Ta$_{2}$FeCo$_{9}$ [P4/mmm] | r²SCAN | ε$_{2}$ at 3 eV excluding the intraband (Drude) term 24 | ε$_{2}$ at 5 eV excluding the intraband (Drude) term 8.2
SrHgCd [P-6m2] | r²SCAN | ε$_{2}$ at 0.5 eV excluding the intraband (Drude) term 66 | ε$_{2}$ at 0.75 eV excluding the intraband (Drude) term 23 | ε$_{2}$ at 1 eV excluding the intraband (Drude) term 26 | ε$_{2}$ at 1.25 eV excluding the intraband (Drude) term 26 | ε$_{2}$ at 1.5 eV excluding the intraband (Drude) term 20 | ε$_{2}$ at 2 eV excluding the intraband (Drude) term 9.5
BaNi2Zn9 [I41/amd] | r²SCAN | ε$_{2}$ at 0.5 eV excluding the intraband (Drude) term 118 | ε$_{2}$ at 0.75 eV excluding the intraband (Drude) term 67 | ε$_{2}$ at 1 eV excluding the intraband (Drude) term 38 | ε$_{2}$ at 1.25 eV excluding the intraband (Drude) term 27 | ε$_{2}$ at 1.5 eV excluding the intraband (Drude) term 26 | ε$_{2}$ at 2 eV excluding the intraband (Drude) term 23
Au$_{7}$As [Fm$\bar{3}$m] | r²SCAN | ε$_{2}$ at 0.5 eV excluding the intraband (Drude) term 52 | ε$_{2}$ at 0.75 eV excluding the intraband (Drude) term 68 | ε$_{2}$ at 1 eV excluding the intraband (Drude) term 60 | ε$_{2}$ at 1.25 eV excluding the intraband (Drude) term 38 | ε$_{2}$ at 1.5 eV excluding the intraband (Drude) term 30 | ε$_{2}$ at 2 eV excluding the intraband (Drude) term 17
TaCo4B2 [Cmmm] | r²SCAN | ε$_{2}$ at 0.5 eV excluding the intraband (Drude) term 80 | ε$_{2}$ at 0.75 eV excluding the intraband (Drude) term 70 | ε$_{2}$ at 1 eV excluding the intraband (Drude) term 53 | ε$_{2}$ at 1.25 eV excluding the intraband (Drude) term 50 | ε$_{2}$ at 1.5 eV excluding the intraband (Drude) term 41 | ε$_{2}$ at 2 eV excluding the intraband (Drude) term 23
ordered CaHf$_{0.5}$Zr$_{0.5}$P$_{2}$ [P2/m] | r²SCAN | ε$_{2}$ at 3 eV excluding the intraband (Drude) term 5.7 | ε$_{2}$ at 5 eV excluding the intraband (Drude) term 10
ordered TiNiCuIn$_{0.5}$Ga$_{0.5}$ [P$\bar{4}$m2] | r²SCAN | ε$_{2}$ at 0.5 eV excluding the intraband (Drude) term 19 | ε$_{2}$ at 0.75 eV excluding the intraband (Drude) term 34 | ε$_{2}$ at 1 eV excluding the intraband (Drude) term 44 | ε$_{2}$ at 1.25 eV excluding the intraband (Drude) term 30 | ε$_{2}$ at 1.5 eV excluding the intraband (Drude) term 19 | ε$_{2}$ at 2 eV excluding the intraband (Drude) term 14
ordered Nb$_{2}$In$_{0.5}$Al$_{0.5}$C [P$\bar{6}$m2] | r²SCAN | ε$_{2}$ at 0.5 eV excluding the intraband (Drude) term 26 | ε$_{2}$ at 0.75 eV excluding the intraband (Drude) term 29 | ε$_{2}$ at 1 eV excluding the intraband (Drude) term 25 | ε$_{2}$ at 1.25 eV excluding the intraband (Drude) term 22 | ε$_{2}$ at 1.5 eV excluding the intraband (Drude) term 23 | ε$_{2}$ at 2 eV excluding the intraband (Drude) term 14
CuGeP$_{2}$ [I$\bar{4}$2d] | r²SCAN | ε$_{2}$ at 3 eV excluding the intraband (Drude) term 7.6 | ε$_{2}$ at 5 eV excluding the intraband (Drude) term 10
Pd$_{4}$PtCu$_{3}$ [Immm] | r²SCAN | ε$_{2}$ at 3 eV excluding the intraband (Drude) term 10 | ε$_{2}$ at 5 eV excluding the intraband (Drude) term 5.0
Ag$_{2}$CuS$_{2}$ [Immm] | r²SCAN | ε$_{2}$ at 0.5 eV excluding the intraband (Drude) term 0.02 | ε$_{2}$ at 0.75 eV excluding the intraband (Drude) term 0.21 | ε$_{2}$ at 1 eV excluding the intraband (Drude) term 4.9 | ε$_{2}$ at 1.25 eV excluding the intraband (Drude) term 4.5 | ε$_{2}$ at 1.5 eV excluding the intraband (Drude) term 3.9 | ε$_{2}$ at 2 eV excluding the intraband (Drude) term 4.3
SrYMgIn [F-43m] | r²SCAN | ε$_{2}$ at 3 eV excluding the intraband (Drude) term 9.3 | ε$_{2}$ at 5 eV excluding the intraband (Drude) term 3.9
Au$_{4}$GaSb [P$\bar{1}$] | r²SCAN | ε$_{2}$ at 3 eV excluding the intraband (Drude) term 8.0 | ε$_{2}$ at 5 eV excluding the intraband (Drude) term 5.0
B2 MgAg [Pm-3m] | r²SCAN | ε$_{2}$ at 0.5 eV excluding the intraband (Drude) term 12 | ε$_{2}$ at 0.75 eV excluding the intraband (Drude) term 19 | ε$_{2}$ at 1 eV excluding the intraband (Drude) term 6.7 | ε$_{2}$ at 1.25 eV excluding the intraband (Drude) term 6.5 | ε$_{2}$ at 1.5 eV excluding the intraband (Drude) term 8.3 | ε$_{2}$ at 2 eV excluding the intraband (Drude) term 19
CoPd$_{3}$Al$_{6}$ [P3m1] | r²SCAN | ε$_{2}$ at 0.5 eV excluding the intraband (Drude) term 33 | ε$_{2}$ at 0.75 eV excluding the intraband (Drude) term 25 | ε$_{2}$ at 1 eV excluding the intraband (Drude) term 16 | ε$_{2}$ at 1.25 eV excluding the intraband (Drude) term 15 | ε$_{2}$ at 1.5 eV excluding the intraband (Drude) term 14 | ε$_{2}$ at 2 eV excluding the intraband (Drude) term 13
Rh2AgB [R3m] | r²SCAN | ε$_{2}$ at 0.5 eV excluding the intraband (Drude) term 53 | ε$_{2}$ at 0.75 eV excluding the intraband (Drude) term 38 | ε$_{2}$ at 1 eV excluding the intraband (Drude) term 29 | ε$_{2}$ at 1.25 eV excluding the intraband (Drude) term 23 | ε$_{2}$ at 1.5 eV excluding the intraband (Drude) term 18 | ε$_{2}$ at 2 eV excluding the intraband (Drude) term 13